Simulation summary

According to r2SCAN with HSE06 band edges, ZnO (000-1) covered by Zr2Rh (remark: this method failed its lab check) has an electron barrier of -0.41 eV and a hole barrier of 2.91 eV.

According to r2SCAN meta-GGA, SiO2(amorphous)/HfO2(largely crystalline) with a layer of 50% Dy–50% Sn mixed oxide (remark: a learned potential made the glass) has a threshold shift of -0.231 V, an added thickness of 2.619 Å and an energy per cation from its crystalline oxide of 0.300 eV.

At the r2SCAN+rVV10 level, a fcc Rh (111)/InSe (0001) [P63/mmc] junction (remark: this method failed a lab check: work of separation) shows a work of separation of 1.15 J/m².

According to r2SCAN with HSE06 band edges, Si (111) covered by PtSi, with interfacial Mo (remark: this method failed its lab check) has an electron barrier of 0.67 eV and a hole barrier of 0.45 eV.

At the HSE06 hybrid DFT level, P in place of Si at the interface of ZrSi2(010) on Si(001) (1.69×10¹⁴ per cm²) (remark: the contact is strongly strained; an idealized interface; the same calculation in r2SCAN failed its lab check) shows a segregation energy (from the interior of Si) of -0.71 eV, a segregation energy (from the interior of ZrSi2) of 0.00 eV and a partition energy (inside ZrSi2 less inside Si) of -0.71 eV.

At the r2SCAN meta-GGA level, YRh on c-BN(001) shows an interface energy of 2.99 J/m².

At the r2SCAN+rVV10 with HSE06 band edges level, perovskite SrBiO3 (10-1)/cubic CdSe (110) shows a valence offset (film less substrate) of 0.86 eV and a conduction offset (film less substrate) of 0.56 eV.

At the r2SCAN+rVV10 level, a hexagonal Ti2AlC (0001)/hexagonal WSe2 (0001) junction (remark: this method failed a lab check: work of separation) shows a work of separation of 1.59 J/m².

At the r2SCAN meta-GGA level, the BiLu/a-ZrO2 interface (remark: a learned potential made the glass) shows a work function of the parted electrode of 3.383 eV and a unrelaxed work of separation of 2.541 J/m².

According to HSE06 hybrid DFT, Co in place of Ti at the interface of C49-TiSi2(010) on Si0.5Ge0.5(001) (1.62×10¹⁴ per cm²) (remark: another sort of site lies lower; an idealized interface; the same calculation in r2SCAN failed its lab check) has a segregation energy (from the interior of C49-TiSi2) of -1.65 eV and a shift of the electron barrier (doped less clean) of -0.03 eV.

At the r2SCAN+rVV10 with HSE06 band edges level, a film of orthorhombic Co2Si (001) on trigonal BaSb2O6 (11-20) (remark: this method failed a lab check: a barrier's change between two metals on one substrate) shows an electron barrier of 0.93 eV and a hole barrier of 3.93 eV.

At the r2SCAN meta-GGA level, substitutional P on the Si site at the TiSi(010)/Si(110) interface (1.59·10¹⁴ at./cm²) (remark: an idealized interface; this method failed its lab check) shows an electron barrier of 0.27 eV and a hole barrier of 0.51 eV.